Computed values

- a Ga vacancy near the interface of pseudomorphic In0.5Ga0.5As on InP(001), 8.1 Å into the In0.5Ga0.5As from interface 1, at a site bonded to 4 As: TASK (remark: one site in one model; shallow levels aren't counted; the defect moves or rebonds away from this site) stable charge with the Fermi level at the VBM of In0.5Ga0.5As 1 e, stable charge with the Fermi level at the CBM of In0.5Ga0.5As -3 e
- As dangling-bond defect (backbonds to one As, one Ga and one In) with the dangling-bond As exchanged for O, near the interface of Al2O3 on As-terminated In0.5Ga0.5As(001), interface 2: In0.5Ga0.5As(001)/Al2O3, lower In0.5Ga0.5As face, As termination, 1.3 Å into In0.5Ga0.5As: TASK (remark: one site in one model; shallow levels aren't counted; the defect moves or rebonds away from this site) stable charge with the Fermi level at the VBM of In0.5Ga0.5As -1 e, stable charge with the Fermi level at the CBM of In0.5Ga0.5As -2 e